DFT results

Q: What does r2SCAN give for SrZn₂Si₂ (P2₁/m)?
A: The Im ε_inter at ħω = 3 eV is 25 and the Im ε_inter at ħω = 5 eV is 7.1.

Task: estimate the r2SCAN result for LaAgSi (Immm).
Answer: formation energy from the elements -0.60 eV per atom

Task: estimate the r2SCAN result for Ti2FeIr9 (P4/mmm).
Answer: local magnetic moment on Fe 3.22 μ_B

Q: What does r²SCAN shifted to the HSE06 gap give for Ba2SrReO6 (R-3)?
A: The zero-frequency electronic refractive index is 2.77, the high-frequency dielectric constant ε∞ is 7.67, the zero-frequency electronic birefringence Δn(0) is 0.301, the birefringence (λ = 589 nm) is 0.344, the energy at which direct absorption first reaches 1 per micrometre is 1.41 eV and the computed absorption onset energy minus bandgap is 0.11 eV.

Task: estimate the r2SCAN result for Rh3PtGa4 (I4/mmm).
Answer: Bader partial charge averaged over Rh sites -0.62 e, Bader partial charge averaged over Pt sites -0.98 e and Bader partial charge averaged over Ga sites 0.71 e

Q: What does r2SCAN give for YSc₅Zn₆ (Immm)?
A: The first-neighbor distance r(Sc–Zn) is 2.84 Å and the first-neighbor distance r(Y–Zn) is 3.01 Å.

Task: estimate the r²SCAN with spin–orbit coupling result for BaLaCuTe₂Se (Cmcm).
Answer: r2SCAN-calculated gap including spin-orbit effects 0.92 eV

Task: estimate the r2SCAN result for ZrNi2Al3 (P6/mmm).
Answer: Im ε_inter at ħω = 3 eV 13 and Im ε_inter at ħω = 5 eV 9.1